First-principles data

Q: What does r²SCAN give for the bcc Mo(110) / 7 atomic planes of Ta-terminated WC-type TaN(0001) / bcc Mo(110) junction (bottom-up, matched 15:14:15 in-plane cells, ≤ 0.9% lattice strain, aligned close-packed directions) (remark: an idealized interface)?
A: The interlayer separation, TaN to upper molybdenum is 2.37 Å, the minimum N-Mo distance at the interface between the TaN and the upper Mo is 3.87 Å and the minimum Ta-Mo distance at the interface between the TaN and the upper Mo is 2.72 Å.

Task: estimate the HSE06 result for a pair made of As incorporated on the Si sublattice and As incorporated on the Si sublattice in quartz (SiO2) (space group P3221, #154) (charge +1, spin 1/2, about C1 symmetry, nucleus: O with 2 As at 1.68 to 2.00 Å, 2.0 Å from the atom with the most spin) (remark: this charge is never the stable one).
Answer: isotropic part of the ¹⁷O hyperfine tensor -147 MHz, A_dip(¹⁷O) (A∥ = A_iso + 2A_dip) -42.6 MHz, ¹⁷O nuclear quadrupole coupling e²Qq/h -8.39 MHz, quadrupolar asymmetry parameter ηQ 0.81, spin density integrated over the atom's Voronoi cell 0.256 electrons and s-orbital spin population in the atom's PAW sphere 0.018 electrons

Q: What does ωB97M-V//ωB97X-D3(BJ) give for gaseous GaMe2(NH2) (name: amidodimethylgallium) (remark: not checked against measurements; the ion is at best metastable)?
A: The EA_adiab is -0.35 eV and the negative-ion vertical detachment energy is 0.40 eV.

Q: What does HSE06 give for molecular O2 at an interstitial site in a-In-Zn-O (In:Zn atomic ratio 1:5) (at a site beside a void where it rests at charge 0 as a triplet O2 molecule, with O bonded to Zn at 2.35 Å, Zn at 2.46 Å, and O bonded to Zn at 2.43 Å) (remark: a learned potential made the glass; not checked against measurements, and a related check on crystals missed; one site in one model)?
A: The effective correlation energy U_eff is 0.11 eV.

Task: estimate the PBEsol result for B-doped wurtzite Al0.75Sc0.25N with B on 8.33% of cation sites (film orientation (0001), +1% biaxial strain, Al32Sc12B4N48 simulation cell, one quasi-random structure) (remark: not checked against measurements).
Answer: static dielectric constant in the c-plane, strain-clamped 10.45 and clamped static relative permittivity along the c axis 13.70

Q: What does r²SCAN give for an O vacancy with added 2 F near the interface of Al2O3 on Al0.25Ga0.75N(0001) (1.1 Å inside the a-Al2O3 layer, measured from interface 2 with the N-face (000-1) of Al0.25Ga0.75N) (remark: one site in one model; a nearby site is lower; a lower state of another sort isn't counted; a lower structure may be missing; not checked against measurements)?
A: The binding energy (positive if bound) relative to 2 free F atoms (Fermi level at the VBM of Al0.25Ga0.75N) is 8.70 eV.

Task: estimate the PW6B95-D3(BJ)//ωB97X-D3(BJ) result for gaseous RuO(N(CH3)2)F3.
Answer: singlet–triplet gap (ET − ES) 33.6 kJ mol⁻¹

Task: estimate the r²SCAN-D4//ωB97X-D3(BJ) result for the dissociation of SiH2Cl2 into SiHCl2 and H in the gas phase (remark: not checked against measurements).
Answer: bond dissociation energy at 0 K 3.67 eV